| crystal | symmetry | system | functional | remark | result |
|---|---|---|---|---|---|
| MoO2Cl2 on bare beta-Ga2O3(010) | - | adsorbed as the whole molecule, 0.73 per square nanometre | r²SCAN+rVV10 | not checked against measurements; the surface is metastable, as it has a lower form; at best metastable, as a reacted form is lower in r2SCAN+rVV10 | ΔE_ads (negative means binding) -3.33 eV |
| F on O's site in amorphous In-Ga-Zn oxide (In:Ga:Zn = 1:1:2) | - | charge +1, as a fluoride ion, with F bonded to Ga at 1.90 Å, Ga at 2.03 Å, In at 2.49 Å | r²SCAN | a learned potential made the glass | harmonic wavenumber of the highest localised defect vibration (host immobilised) 473 1/cm; net Bader charge of that fluorine atom -0.80 e |
| the gas-phase ion-pair formation e⁻ + IrO(OH)2 → Ir(OH)2⁺ + O⁻ + e⁻ | - | - | CCSD(T)//ωB97X-D3(BJ) | not checked against measurements; includes a large, rough spin-orbit shift | thermochemical onset at 0 K 11.87 eV |
| bare WC(0001), ending in W | - | aniline adsorbed, 0.88 nm² cell | optB88-vdW//r²SCAN+rVV10 | not checked against measurements | molecular ΔE_ads (negative for binding) -2.92 eV |
| acetic acid adsorbed on Mo(110), with half a layer of O in threefold hollows (2×1) | - | coverage 0.89 per nm², intact | rev-vdW-DF2 | - | shortest bond from adsorbate O to surface Mo 2.18 angstrom |
| amorphous indium gallium zinc oxide with an atomic ratio of In:Ga:Zn = 5:1:6 | - | O atom (of a hydroxyl; neighbours Ga at 2.05 Å (which has 5 O), Zn at 2.12 Å (5 O), In at 2.22 Å (5 O); H at 0.984 Å; 0.98 Å from the defect) at interstitial H (charge +1; as a hydroxyl; nearest metals Zn at 2.6 Å, Ga at 2.7 Å, Zn at 2.8 Å, Zn at 2.8 Å and In at 2.9 Å) | r²SCAN with a full core hole | such values missed their lab check; a learned potential made the glass | ΔE_onset (O K-edge XAS, relative to the same atom without the defect) 2.51 eV; O K-edge XAS spectral centroid relative to that of the same atom in the absence of the defect 0.92 eV |
| free-standing 1T-SnS2 monolayer with Cu at the Sn site | - | - | HSE | such sites, shapes and spins missed their lab check | d(Cu–S) to the nearest neighbour at q = 0 2.34 angstrom; Q_B(Cu) at q = 0 0.75 e; d(Cu–S) to the nearest neighbour at q = -1 2.46 angstrom; Q_B(Cu) at q = -1 0.81 e; spin magnetic moment per supercell, charge state -2 1 μB; d(Cu–S) to the nearest neighbour at q = -2 2.42 angstrom |
| CNb | No. 225 | Mo diffusion via vacancies, substitutional on the Nb site, paired with V_Nb | HSE06 on r²SCAN geometries | not checked against measurements; a hybrid on so coarse a k-mesh is unreliable in a metal; activation energies built on it missed their lab check | migration barrier in all three dimensions 4.53 eV |
| gas-phase reaction MoOBr3 → MoBr3 + O | - | - | rev-vdW-DF2//PBE0-D3(BJ) | not checked against measurements | Δ_rH(298 K) 674.1 kJ/mol |
| the reaction CH3CH2CH2CH2* → CH3CH2CH2CH* + H* on Al-terminated RuAl(100) | - | - | RPBE//rev-vdW-DF2 | - | activation energy from the adsorbed reactant 1.95 eV |
| amorphous Zn2SiO4 | - | reaction Si-O + H2O → Si-OH + H-O of one molecule with one Si-O bond, at one 1.66 Å bond picked as typical, with the attacked Si bonded to 4 O, and the leaving O to 2 Si and 1 Zn at angles of 120° and 121° to the bond | PBE0-D3(BJ) on r²SCAN+rVV10 geometries | a learned potential made the glass | calculated band gap at Γ of the host cell before the molecule is added 4.84 eV; calculated supercell band gap at Γ with the unreacted molecule nearby 4.81 eV; calculated HOMO–LUMO gap of the product cell at Γ 4.84 eV |
| the gas-phase dissociative ionization e⁻ + RhF2 → RhF⁺ + F + 2 e⁻ | - | - | CCSD(T)//ωB97X-D3(BJ) | not checked against measurements | thermochemical onset at 0 K 13.59 eV |
| gas-phase EI fragmentation pathway CFBr2I + e⁻ → CBr2I + F⁺ + 2e⁻ | - | - | r²SCAN-D4//ωB97X-D3(BJ) | - | thermochemical onset at 0 K 21.78 eV |
| single Co adatom on a single pseudomorphic layer of Ru on Ta(110) | - | - | GGA-PBEsol | the same calculation in r2SCAN+rVV10 missed its lab check on metal adatoms; it's partly embedded in the top layer; functionals disagree on its spin; the clean slab's structure differs between functionals; the added element's arrangement is assumed | adsorption energy relative to the free atom (negative = bound) -5.564 eV |
| the gas-phase ion-pair formation e⁻ + TaI → Ta⁺ + I⁻ + e⁻ | - | - | PBE0-D3(BJ)//ωB97X-D3(BJ) | not checked against measurements; a ground state's spin is unsure; an atom's spin-orbit lowering may be too small | thermochemical onset at 0 K 7.22 eV |
| La2O3 (0001) facet (hexagonal phase, hydroxylated with OH, rearranged) after an areal HCl uptake of 5.0 nm⁻² | - | 1.20 nm² supercell | r²SCAN+rVV10 | a rebuilt layer, which a real surface needn't reach; from a provisional projection | mean ICOHP of the intact O–La back bonds before modification, for surface O bonded to 1 H of the added atoms -3.16 eV; ⟨ICOHP⟩ of intact O–La backbonds, after modification, surface O with 1 added H -2.11 eV |
| an isolated pair of neutral Ne and Se atoms | - | lowest electronic state found, head-on collision, by centre-of-mass energy | scalar-relativistic Hartree-Fock | not checked against measurements | closest-approach distance at 1 eV 2.212 angstrom; closest-approach distance at 3 eV 1.859 angstrom; closest-approach distance at 10 eV 1.395 angstrom; closest-approach distance at 30 eV 1.121 angstrom; closest-approach distance at 100 eV 0.872 angstrom; closest-approach distance at 300 eV 0.662 angstrom |
| wurtzite CoO(0001) with 5.7 bridging OH per nm² (a model of cobalt's native oxide) | - | reaction MoCl5 → MoCl4* + Cl* at a full inhibitor layer of acetic acid (bound by AcOH + OH* → C2H3O2* + H2O; 5.7 per nm²), 1.40 nm² cell | optB88-vdW//r²SCAN+rVV10 | not checked against measurements; a higher saddle may lie on the way; from a constrained structure, not a true saddle; its electronic state is in doubt; the adsorbed precursor is ionized, so this holds only at about one per cell; the constraint may raise the top; this method nearly closes the oxide's gap | barrier height measured from the adsorbed state 2.92 eV |
| gas-phase dissociative electron attachment e⁻ + 1,4-C6H4F2 → C6H3F2⁻ (SMILES Fc1[c]cc(F)cc1) + H | - | parent molecule: 1,4-difluorobenzene | PBE0-D3(BJ)//ωB97X-D3(BJ) | not checked against measurements | thermochemical onset at 0 K 2.96 eV |
| an extra Cu atom in densified amorphous SiO2 | - | charge +1, mean over cells | HSE06 on r²SCAN geometries | not checked against measurements; the glass is a bond-switching model | barrier for 10 Å migration out of its deepest site 0.57 eV |
| cubic O3Sc2 | No. 206 | F(O) center, charge -1, atom: O with 4 Sc at 2.02 to 2.10 Å, 4.3 Å from the defect | HSE06 ΔSCF on r²SCAN geometries | such values missed their lab check | O 1s core-electron binding energy shift (ΔCEBE) relative to the pristine lattice -0.48 eV |
| N segregant at the Σ11 (113)[1-10] STGB in fcc Rh | - | Γ = 1/0.84 atoms/nm² | GGA-PBEsol | the same calculation in r2SCAN missed its lab check | min E_seg vs. interstitial solute in bulk Rh (E_seg < 0: segregation favored) -0.44 eV |
| initially bare bixbyite-type In2O3(111) after O → 2 Br exchange at 3.4 O sites per nm² | - | 1.78 nm² supercell | r²SCAN+rVV10 | a rebuilt layer, which a real surface needn't reach | average Bader charge, before surface modification, on surface In atoms that receive 1 added Br 1.92 e; q_In from Bader analysis, averaged over surface In with 1 bonded added Br, after modification 1.89 e; mean d(In–O) of intact back bonds, pre-modification, surface In receiving 1 added Br 2.185 angstrom; mean In–O back-bond length after modification, intact back bonds of surface In bonded to 1 added Br 2.166 angstrom |
| β-Si3N4(0001) slab covered with 6.0 F/nm² and 6.0 NH/nm² | - | etch step (*N)2(*NH)SiF + HF(g) + H2O(g) → (*N)2SiF2···*NH2 + H2O(g) (HF adding across the Si-N back bond (to *NH), with H2O as the proton's relay), cell area 1.50 nm² | r²SCAN+rVV10 | - | zero-point energy term ΔZPE in the reaction barrier from the adsorbed state 0.01 eV; ΔZPE (separated reactants → TS) 0.18 eV; ZPE contribution to E_coads of both molecules before reaction 0.17 eV; ZPE(separated products) − ZPE(separated reactants) 0.16 eV |
| bare W(110) surface | - | reaction Mo(cht)(CO)3 → Mo(cht)(CO)2* + CO* (Mo(cht)(CO)3 = tricarbonyl(cycloheptatriene)molybdenum), surface cell area 1.13 nm² | rev-vdW-DF2//r²SCAN+rVV10 | not checked against measurements | reaction energy from the separated reactants to the adsorbed products, with the surface annealed -5.97 eV |
| Mo monomer on Cu(111) with a quarter of the first-layer atoms replaced by Ge | - | - | RPBE | not checked against measurements; the added element's arrangement is assumed | activation energy for adatom hopping along the easiest direction 0.123 eV |
| Ti-N cleavage by aqueous OH⁻ etchant on surface-oxidized Ti nitride (surface cluster model Ti(OH)3-NHTi(OH)3) | - | 3 additional explicit water molecules, 1 M etchant, hydrolysis | ωB97M-V/SMD//B3LYP-D4 | this method missed its lab check; the metal has fewer neighbors than in many solids, so may react far more easily than its film; the metal may hold too few waters; ωB97M-V's barriers on metals are below measured ones; forms with a further bridge, which can be much lower, were left out | ΔG‡ at 25 °C (maximum rise in G from the reactants or any prior minimum) 14.7 kJ/mol; log10 of the pseudo-first-order Eyring rate constant per bond in s⁻¹ at 25 °C and 1 mol/L etchant 10.2 |
| methyl-functionalized amorphous SiO2 (model of SiOCH) with 2.8 Si-CH3/nm² and 1.4 OH/nm² | - | reaction O-H* + MoCl5 → O-MoCl4* + HCl, surface cell area 1.45 nm² | optB88-vdW//r²SCAN+rVV10 | r2SCAN+rVV10 missed its lab check on barriers; one patch of a glass that a learned potential made; the slab may have a lower form | barrier height measured from the adsorbed state 0.60 eV; ΔE_TS (vs. separated reactants) -0.25 eV |
| amorphous indium gallium zinc oxide with an atomic ratio of In:Ga:Zn = 3:1:2 | - | In atom (bonded to 6 O; 3.81 Å from the defect) at interstitial H (charge -1; as a hydroxyl; nearest metals In at 2.6 Å, In at 2.6 Å, Ga at 2.7 Å, Zn at 2.8 Å and In at 3.1 Å) | HSE06 on r²SCAN geometries | such values missed their lab check, which had only other elements; a learned potential made the glass; it may ionize in a larger cell; metals trap two of the electrons, and in HSE06 such forms are almost never as stable as charge +1 | indium-115 quadrupolar coupling C_Q 284 MHz |
| InGaZnO4 (amorphous) | - | O atom (bonded to 1 In and 2 Ga; 2.17 Å from the defect) at interstitial H (charge -1; as a hydroxyl; nearest metals Ga at 2.2 Å, Zn at 2.4 Å, Ga at 2.4 Å, In at 2.9 Å and Ga at 3.0 Å) | r²SCAN | not checked against measurements; a learned potential made the glass; metals trap two of the electrons, and in HSE06 such forms are almost never as stable as charge +1; includes a lasting rearrangement of the glass; without the cell's charged background, about 0.2 eV higher per unit of positive charge; with the core hole its sign may differ | initial-state oxygen 1s core-electron binding energy minus its mean value in the film without defects 0.43 eV; ΔE_B(O 1s, initial state) with respect to the same site in the defect-free cell 0.35 eV |
| tetragonal PbZr0.5Ti0.5O3(001) film (space group P4mm) between two short-circuited VO2-terminated SrVO3(001) electrodes | - | 17 cation planes thick, ending in PbO, ordered alloy, cubic perovskite SrVO3 strained to fit the film, abrupt single-domain model, planes counted from the interface that the polarization points away from | r²SCAN+rVV10 | not checked against measurements | local density of states at the Fermi energy in cation plane 13 0.00010 per eV per cation; local density of states at the Fermi energy in cation plane 14 0.0017 per eV per cation; local density of states at the Fermi energy in cation plane 15 0.0040 per eV per cation; local density of states at the Fermi energy in cation plane 16 0.090 per eV per cation; local density of states at the Fermi energy in cation plane 17 0.041 per eV per cation |
| rutile TiO2 supercell (8 formula units) with 2 La substituting for Ti and 2 F for O | - | most stable of the configurations tested, unstressed P1 structure, axes as in ideal rutile with a ≤ b | DFT-LDA | the same calculation in PBEsol on the r2SCAN+rVV10 structure missed its lab check; the rutile cell is partly reconstructed | a-axis high-frequency permittivity ε_∞ 4.86; relative permittivity at optical frequencies for E ∥ b 5.06; ε_∞ along c 5.58 |